| Crystal | Case | Theory | Remark | Result |
|---|---|---|---|---|
| adsorbate-free NiAl(110) | ordered monolayer of the carboxylic acid C12H22O2 (R-COOH → RCOO* + ½ H2, R = undec-10-enyl), surface density 3.46 molecules per nm², 2 in each cell | rev-vdW-DF2 | - | number of gauche torsions along the tails, Ng 0 per cell; mean count of surface attachment bonds 2 per molecule; mean molecule–substrate oxygen–aluminum bond distance 1.90 angstrom |
| pristine (111) facet of Al | ordered monolayer of the sulfonic acid C8H18O3S (R-SO3H → RSO3* + ½ H2, R = octyl), surface density 4.84 molecules per nm², 1 in each cell | rev-vdW-DF2 | - | number of gauche torsions along the tails, Ng 0 per cell; mean count of surface attachment bonds 2 per molecule; mean molecule–substrate oxygen–aluminum bond distance 1.98 angstrom |
| bare θ-TaN(0001), ending in Ta | ordered monolayer of the phosphonic acid C12H27O3P (R-PO(OH)2 → RPO3H* + ½ H2, R = dodecyl), surface density 3.36 molecules per nm², 1 in each cell | rev-vdW-DF2 | a packing that reacted further is lower, so the layer may not last | number of gauche torsions along the tails, Ng 0 per cell; mean count of surface attachment bonds 3 per molecule; mean molecule–substrate oxygen–tantalum bond distance 2.27 angstrom |
| clean rutile SnO2(110) | ordered monolayer of the thiol C11H24S (R-SH → RS* + H*, R = undecyl, H* on a surface anion), surface density 4.66 molecules per nm², 2 in each cell | rev-vdW-DF2 | sensitive to the slab's thickness | number of gauche torsions along the tails, Ng 0 per cell; mean count of surface attachment bonds 1 per molecule; mean molecule–substrate sulfur–tin bond distance 2.55 angstrom |
| bare w-ZnO(10-10) | ordered monolayer of the thiol C11H22S (R-SH → RS* + H*, R = undec-10-enyl, H* on a surface anion), surface density 4.47 molecules per nm², 3 in each cell | rev-vdW-DF2 | - | number of gauche torsions along the tails, Ng 0 per cell; mean count of surface attachment bonds 1.33 per molecule; mean molecule–substrate sulfur–zinc bond distance 2.33 angstrom |
| Si(110), with one H on each top Si atom | ordered monolayer of the alkyne C12H5F17 (Si-H* + R-C≡CH → Si-CH=CHR*, R = 1H,1H,2H,2H-perfluorodecyl), 2.39 molecules per nm², 1 per cell | rev-vdW-DF2 | - | number of gauche torsions along the tails, Ng 0 per cell; mean count of surface attachment bonds 1 per molecule; bond distance between the adsorbate C and the surface Si 1.88 angstrom |
| pristine (111) facet of Pt | ordered monolayer of the thiol C11H24OS (R-SH → RS* + ½ H2, R = 11-hydroxyundecyl), surface density 4.28 molecules per nm², 2 in each cell | rev-vdW-DF2 | - | number of gauche torsions along the tails, Ng 0 per cell; mean count of surface attachment bonds 2.5 per molecule; mean molecule–substrate sulfur–platinum bond distance 2.43 angstrom |
| adsorbate-free ZrN(100) | ordered monolayer of the thiol C4H10S (R-SH → RS* + ½ H2, R = butyl), surface density 3.18 molecules per nm², 1 in each cell | rev-vdW-DF2 | - | number of gauche torsions along the tails, Ng 0 per cell; mean count of surface attachment bonds 2 per molecule; mean molecule–substrate sulfur–zirconium bond distance 2.75 angstrom |
| pristine (0001) facet of Ti | ordered monolayer of the carboxylic acid C13H26O2 (R-COOH → RCOO* + ½ H2, R = dodecyl), surface density 4.49 molecules per nm², 1 in each cell | rev-vdW-DF2 | r2SCAN+rVV10's magnetism here may be an artefact; a carboxylate has bent over, and binds through its carbon too; without spin, though the layer may be magnetic | number of gauche torsions along the tails, Ng 0 per cell; mean count of surface attachment bonds 9 per molecule; mean molecule–substrate oxygen–titanium bond distance 2.12 angstrom; mean molecule–substrate carbon–titanium bond distance 2.38 angstrom |
| clean rutile GeO2(110) | ordered monolayer of the carboxylic acid C11H5F17O2 (R-COOH → RCOO* + H*, R = 1H,1H,2H,2H-perfluorodecyl, H* on a surface anion), surface density 2.24 molecules per nm², 2 in each cell | rev-vdW-DF2 | sensitive to the slab's thickness | number of gauche torsions along the tails, Ng 0 per cell; mean count of surface attachment bonds 2 per molecule; mean molecule–substrate oxygen–germanium bond distance 2.01 angstrom |
| hydroxylated α-Al2O3(1-102), with 4.1 terminal OH and 4.1 bridging OH per nm² | ordered monolayer of the silanetriol C18H40O3Si (O-H* + R-Si(OH)3 → O-Si(OH)2R* + H2O, R = octadecyl), 4.11 molecules per nm², 1 per cell | rev-vdW-DF2 | the silanes aren't cross-linked | number of gauche torsions along the tails, Ng 0 per cell; mean count of surface attachment bonds 2 per molecule; bond distance between the adsorbate Si and the surface O 1.61 angstrom; bond distance between the adsorbate O and the surface Al 1.91 angstrom |
| adsorbate-free RuO2(110) | ordered monolayer of the carboxylic acid C13H26O2 (R-COOH → RCOO* + H*, R = dodecyl, H* on a surface anion), surface density 2.55 molecules per nm², 1 in each cell | rev-vdW-DF2 | r2SCAN+rVV10's magnetism here may be an artefact; without spin, though the layer may be magnetic | number of gauche torsions along the tails, Ng 1 per cell; mean count of surface attachment bonds 2 per molecule; mean molecule–substrate oxygen–ruthenium bond distance 2.09 angstrom |